DFT results

According to HSE06, LuLi4Ag [No. 191] (remark: doubtful: the cell and its end members may not have kept one structure) has a mixing energy relative to LuAg5 and LuLi5 in the C2/m structure of -47.01 meV atom⁻¹. According to SOGGA, LuLi2Ag3 [No. 164] (remark: doubtful: the cell and its end members may not have kept one structure) has a mixing energy relative to LuAg5 and LuLi5 in the C2/m structure of -111.9 meV atom⁻¹.